First-principles data

Hg substituting for Zn in La4Pt3Zn (space group Pmm2) (1 in 4) was studied in HISS, where its density of states N(E) averaged over approximately EF ± 0.4 eV equals 0.616 states/eV per atom.
Fe substituting for Hf in AlB2-type HfB2 (space group P6/mmm) (1 in 8) was studied in r2SCAN+SOC (remark: doubtful), where its density of states N(E) averaged over approximately EF ± 0.4 eV equals 0.141 states/eV per atom, its total magnetic moment per cell equals 3.59 Bohr magnetons and its max. atomic spin moment ms equals 3.119 Bohr magnetons.
Within rev-vdW-DF2, Hf at the Ca position in CaIn₃ intermetallic (space group P6₃/mmc) (site fraction 1/6) is found to have a density of states N(E) averaged over approximately EF ± 0.4 eV of 0.488 states/eV per atom.
the strontium rhodium aluminum silicide SrRhAl₄Si₂ (space group P4/mmm) was studied in HSE06, where its density of states N(E) averaged over approximately EF ± 0.4 eV equals 0.181 states/eV per atom.
Within MS0, Sb at the Pt position (site 1 of 2) in titanium platinum telluride TiPt₃Te₈ (space group P3̄m1) (site fraction 1/12) is found to have a density of states N(E) averaged over approximately EF ± 0.4 eV of 0.434 states/eV per atom.
Within LDA, Y₂C electride is found to have a density of states N(E) averaged over approximately EF ± 0.4 eV of 0.851 states/eV per atom.
Ag at the Pd position (15-fold site) in V₃Pd₄ intermetallic (space group Cmmm) (site fraction 1/16) was studied in r2SCAN+SOC, where its density of states N(E) averaged over approximately EF ± 0.4 eV equals 0.843 states/eV per atom.
Within PBEsol, Pb at the In position in scandium indium hafnium nitride ScIn₂Hf₄N₇ (space group C2/m) (site fraction 1/4) is found to have a density of states N(E) averaged over approximately EF ± 0.4 eV of 0.193 states/eV per atom.